Computed values

DFT (PBE) run on orthorhombic HfMoCo2Si2 (Pmn21, orthorhombic) finished: density of states within about 0.4 eV of the Fermi level = 0.629 states/eV per atom
DFT (PBE) run on β-GaAlO3, +3% strain along [010], no Poisson relaxation finished: mean electron effective mass = 0.30 electron masses
HSE06@PBE run on trigonal ordered Mg0.25Cd0.5Zn0.25S (P3m1, trigonal), +1% uniaxial deformation along [1-100] finished: calculated smallest direct gap = 2.446 eV
PBE+D3 run on trigonal Na4PNF2 (P3m1, trigonal) (remark: doubtful: it includes the strain energy of another functional's geometry) finished: formation energy = -1.32 eV per atom